rhombohedral LaAlO3 in R-3c, Au on La's site; HSE06 (remark: spin-orbit coupling matters here, and is left out; less sure for a partly filled d or f shell; r2SCAN misplaces the host's 4f levels; a lower state may be missing; the host's gap may be too narrow); (+/0) level relative to the valence band maximum: 0.56 eV; (+/0) level's depth below the conduction band minimum: 4.91 eV; (0/2-) level relative to the valence band maximum: 1.72 eV; (0/2-) level's depth below the conduction band minimum: 3.76 eV
wurtzite BeO in #186, Gd substitutional on Be (GdBe); DD-RSH-CAM (remark: an unsure finite-size correction; the host's gap may be too wide; this method missed its lab check; 4f levels left out); (3-/5-) level relative to the valence band maximum: 10.98 eV; (3-/5-) level's depth below the conduction band minimum: 0.69 eV
h-BN in #194, P interstitial (P_i); HSE06 (remark: a lower state may be missing; the host's gap may be too narrow; this method missed its lab check); (-/3-) level relative to the valence band maximum: 4.44 eV; (-/3-) level's depth below the conduction band minimum: 1.07 eV
diamond cubic Si in #227, Au–Bi complex (AuSi–BiSi), lowest-energy configuration for each charge state; DD-r²SCAN (remark: the spin is unsure); (0/-) level relative to the valence band maximum: 0.69 eV; pressure coefficient of the (0/-1) transition level relative to the valence band maximum: 4 meV/GPa; d[E_C − ε(0/-1)]/dP: -21 meV/GPa
HfZrO4 in #4, Ta substitutional on Hf (TaHf), ordered alloy; HSE06 (remark: spin-orbit coupling matters here, and is left out; less sure for a partly filled d or f shell; an unsure finite-size correction; a charge may not be stable; the carriers may be the host's own; the host's gap may be too narrow; this method missed its lab check); (4-/5-) level relative to the valence band maximum: 5.43 eV; (4-/5-) level's depth below the conduction band minimum: 0.31 eV
alpha-quartz SiO2 in #154, F–S complex (FO–SO), net magnetization 1 μB (q = 0), 0 μB (q = -1), metastable geometry for q = -1; r2SCAN (remark: one charge is never the lowest (negative U); this method missed its lab check); (0/-) level relative to the valence band maximum: 4.88 eV; (0/-) level's depth below the conduction band minimum: 1.73 eV
Si2N2O in #36, B–vacancy complex (BSi–VN), lowest-energy configuration for each charge state; DD-r²SCAN (remark: the pair may not be bound; its two charges lie on unlike sites or axes; not checked against measurements); (0/2-) level relative to the valence band maximum: 6.34 eV; pressure coefficient of the (0/-2) transition level relative to the valence band maximum: 46 meV/GPa; d[E_C − ε(0/-2)]/dP: 17 meV/GPa
MgZn3Se4 in #215, C substitutional on Zn (CZn), ordered alloy; HSE06 (remark: a charge may not be stable; the host's gap may be too narrow); (+/0) level relative to the valence band maximum: 1.69 eV; (+/0) level's depth below the conduction band minimum: 0.95 eV; (0/-) level relative to the valence band maximum: 1.82 eV; (0/-) level's depth below the conduction band minimum: 0.82 eV; (-/3-) level relative to the valence band maximum: 2.58 eV; (-/3-) level's depth below the conduction band minimum: 0.06 eV